Computed values

Calculations on the P_In-P_In associate in cubic InP [No. 216] (charge -1, spin 1/2, about C1 symmetry, nucleus: In with 4 P at 2.54 to 2.66 Å, 4.39 Å from the atom with the most spin) with PBEsol on HSE06 geometries (remark: this charge is never the stable one; the isotropic part lacks core polarization) yield an A_iso(¹¹⁵In) of 413 MHz and an axial hyperfine parameter b for indium-115 (with A∥ = a + 2b) of 6.90 MHz.
Calculations on the N_O-V_In associate in c-In2O3 (charge 0, spin 1, on the In site with 6 O at a mean 2.19 Å, about C1 symmetry, nucleus: In with 6 O at 2.12 to 2.22 Å, 4.91 Å from the atom with the most spin) with HSE06 hybrid DFT (remark: the isotropic part lacks core polarization) yield an A_iso(¹¹⁵In) of 4.85 MHz and an axial hyperfine parameter b for indium-115 (with A∥ = a + 2b) of 0.54 MHz.